gas-phase ion-pair formation e⁻ + NiCl2(SMe2) → NiCl(SMe2)⁺ + Cl⁻ + e⁻ | B2GP-PLYP-D3(BJ)//ωB97X-D3(BJ) (remark: not checked against measurements) | thermochemical threshold energy at 0 K 7.41 eV
the gas-phase dissociative ionization e⁻ + GeMe3(NEt2) → GeMe2(NEt2) + CH3⁺ + 2 e⁻ | r²SCAN-D4//ωB97X-D3(BJ) (remark: not checked against measurements) | thermochemical threshold energy at 0 K 13.10 eV
electron-impact ion-pair formation from gas-phase MgF(NH₂) yielding MgF⁺ and NH₂⁻ | PBE0-D3(BJ)//ωB97X-D3(BJ) (remark: not checked against measurements) | thermochemical threshold energy at 0 K 10.76 eV
dissociative attachment process e + TiOBr → O + TiBr⁻ in the gas phase | PBE0-D3(BJ)//ωB97X-D3(BJ) (remark: not checked against measurements) | thermochemical threshold energy at 0 K 5.74 eV